Simulation summary

[optB88-vdW//rev-vdW-DF2] the reaction HCOOH* → CHOH* + O* on Rh(111) precovered with 1.3 (Cp) per nm², 1.57 nm² cell (remark: the same calculation in rev-vdW-DF2 missed its lab check on clean surfaces' barriers; any barrier to entering the layer is left out): Ea,app (from the gas-phase reactant) = 0.20 eV
[optB88-vdW//rev-vdW-DF2] loss of one H atom from adsorbed CH3CH2I to the Mo(110) surface, leaving CH3CHI* and H*, at a CH2CHCHCH2 precoverage of 1.8 per nm², slab area 1.12 × 10⁻¹⁴ cm² per cell (remark: the same calculation in rev-vdW-DF2 missed its lab check on clean surfaces' barriers; the layer has a lower arrangement that the search missed; any barrier to entering the layer is left out; only an estimate, as no saddle converged; a reactant or product has no intact minimum; further bonds break past the saddle): Ea,app (from the gas-phase reactant) = -1.06 eV